{"formula": "lanthanum yttriate (LaYO3)", "sg": "No. 156", "case": "pressurized to 10 GPa", "measured": "LaYO3 (Pnma): static permittivity 29 (film, La2O3 and Y2O3 combined 1:1)", "xc": "DFT (PBEsol)", "static permittivity": 18}
{"formula": "Ge2O3H2", "sg": "No. 148", "xc": "r2SCAN+D3(BJ)", "lattice constant a [Å]": 8.999, "lattice constant c [Å]": 15.51, "density [g/cm³]": 3.578, "mean distance to the nearest neighbour [Å]": 1.611, "shortest distance from Ge to its first shell of neighbours [Å]": 1.492, "longest distance from Ge to its first shell of neighbours [Å]": 1.509}
{"formula": "Ag4CuNiSb2", "sg": "Pmm2", "xc": "MACE-MPA-0 (machine-learned potential)", "energy of formation [eV/atom]": 0.1}
{"formula": "PtSSe", "sg": "No. 187", "xc": "PBE+D3(BJ)", "volume [Å³/atom]": 19}
{"formula": "barium strontium titanium oxide (Ba2SrTi3O9)", "sg": "No. 65", "case": "pressurized to 10 GPa", "xc": "PET-MAD-S 1.6 (machine-learned potential)", "volume [Å³/atom]": 12}
{"formula": "GeBiGaSe4", "sg": "No. 119", "xc": "PET-OMat-S (machine-learned potential)", "lowest optical phonon at the zone centre (negative if imaginary) [cm⁻¹]": -118.7}
{"formula": "Ga2SeS", "sg": "No. 156", "case": "+2% axial strain in the [1-100] direction", "xc": "PBE+D3(BJ)", "mean transverse strain [%]": -0.461}
{"formula": "Sb2TeSe", "sg": "No. 156", "xc": "DFT-LDA", "remark": "doubtful: it includes the strain energy of another functional's geometry", "energy of formation [eV/atom]": -0.2}